Simulation summary

Formula  Symmetry  System  Method  Remark  Surface energy [J/m2]
silver antimony telluride  Fd-3m  (110)-oriented surface, 15.0 Å thick  mBEEF  doubtful: it includes the strain energy of another functional's geometry  0.2
InGeTe$_2$  R-3m  (11-20)-oriented surface, 4.3 Å thick  PET-OMat-S (machine-learned potential)  -  0.2